Simulation summary

When Cs3SO4H in P-43m (+1% uniaxial strain parallel to [111]) is calculated with PET-OMat-S (machine-learned potential), the strain energy is 0.236 meV/atom and the tension-positive uniaxial stress is 0.301 GPa.

We ran OFR2 on CoIr3 in I4/mmm (-2% uniaxial strain parallel to [001]) and found that its near-Fermi-level density of states (DOS, window half-width ≈ 0.2 eV) is 1.106 states/eV per atom, its Fermi velocity averaged over the Fermi surface is 4.303 10⁵ m/s, its spin polarisation of the electronic states near the Fermi level is 1.05 % and its largest atomic spin magnetic moment is 1.412 μ_B.